2H-S2Ta, substitutional Hf impurity at the Ta site (Hf_{Ta}), Hf doping level: 12.5% by r²SCAN+rVV10 (remark: doubtful: the cells may differ in a second way, such as a distortion that only some of them made, so their differences needn't come from the stated change) -> density of states within about 0.4 eV of the Fermi energy 0.515 states/eV per atom
CaYCu2Ga4 [Amm2], (110) surface, 8.9 Å film by DFT-HSE06 (remark: doubtful) -> density of states within about 0.2 eV of the Fermi energy 0.284 states/eV per atom